| crystal | symmetry | method | energy of mixing ΔE_mix (reference states: In6PAs5 and Al6PAs5, both in space group R3) [meV/atom] |
|---|---|---|---|
| Al5InPAs5 | R3 | GFN1-xTB (tight binding) | -141.6 |